vanadium(V) oxide (V2O5) (space group Pnma) by r2SCAN+rVV10 => effective mass of electrons in the layer plane 2.5 mₑ, electron density-of-states effective mass 5.0 mₑ, NC (300 K) 2.8e+20 cm^-3, gap to the next-higher conduction band 0.00 eV, hole effective mass 4.5 mₑ, in-plane hole effective mass 3.7 mₑ
yttrium oxynitrate (YO(NO3)) (space group Aem2) by r2SCAN+rVV10 => effective mass of electrons in the layer plane 3.3 mₑ, electron density-of-states effective mass 3.4 mₑ, NC (300 K) 1.6e+20 cm^-3, gap to the next-higher conduction band 0.25 eV, hole effective mass 3.1 mₑ, in-plane hole effective mass 2.6 mₑ